First-principles data

[rev-vdW-DF2] γ-InSe (space group R3m), +2% uniaxial strain along [1-100], other dimensions held: energy relative to the unstrained cell = 2.168 meV/atom, uniaxial stress, positive in tension = 1.175 GPa
[TASK] LiGeNO (space group Pmmn, No. 59): mean electron effective mass = 0.37 m_e
[HSE12s+SOC] Mg3Pd4Sn2 (space group P-3m1): density of states within about 0.2 eV of the Fermi level = 0.247 states/eV per atom
[SG4] AgZn2InSe4 (silver zinc indium selenide) (space group Pm, No. 6): shear modulus (Hill average) = 17.38 GPa, Young's modulus (Hill average) = 47.31 GPa, Poisson's ratio (Hill average) = 0.361, longitudinal speed of sound in a polycrystal = 3.776 km/s, transverse speed of sound in a polycrystal = 1.761 km/s, elastic Debye temperature = 202.5 K